Simulation summary

the dissociation of adsorbed (CH3)2NNH2 into adsorbed CH3N(CH2)NH2 and H on PF3-precovered Ru(0001) (2.9 PF3 per nm²) (A = 1.02 nm²) was studied in harmonic transition-state theory on RPBE//rev-vdW-DF2 (remark: any barrier to entering the layer is left out; may be too fast, as any rise to the separated fragments isn't counted), where its log10 of the reactive sticking probability at 300 °C, assuming no blocking by the layer equals -7.6.

Within harmonic transition-state theory on optB88-vdW//rev-vdW-DF2, the reaction MoH2Cp2* → MoHCp2* + H* on Mo(110) (remark: the same calculation in rev-vdW-DF2 missed its lab check on barriers; it probably has a faster way to split) is found to have a reactive sticking coefficient at 300 °C (log10) of 0.0.

the reaction Ir(EtCp)(cod)* → Ir(cyclo[C(CHCH3)CHCHCHCH])(cod)* + H* on Ir(211) precovered with 1.1 (EtCp) per nm² (1.82 nm² cell, cod: 1,5-cyclooctadiene) was studied in harmonic transition-state theory on rev-vdW-DF2 (remark: this method missed its lab check on clean surfaces' barriers; the layer rearranges into a higher form than its reference, and a lower one may exist; the search may have missed a lower arrangement of the layer; any barrier to entering the layer is left out; may be too fast, as any rise to the separated fragments isn't counted), where its log10 of the reactive sticking probability at 300 °C, assuming no blocking by the layer equals 0.0.